Computed values

When an O atom (bonded to 2 In and 2 Ga; 2.71 Å from the defect) at an O vacancy (charge 0; the missing O was bonded to 3 In and 1 Zn; nearest metals In at 1.5 Å, In at 2.0 Å, In at 2.4 Å, Zn at 2.5 Å and Zn at 3.1 Å) in amorphous-phase InGaZnO₄ is calculated with DFT-r2SCAN (remark: not checked against measurements; a learned potential made the glass; with the core hole its sign may differ), the initial-state contribution to the O 1s binding energy shift from the average over O atoms in the defect-free film is -0.20 eV and the ΔEB(O 1s, initial state) with respect to the same site in the defect-free cell is -0.17 eV.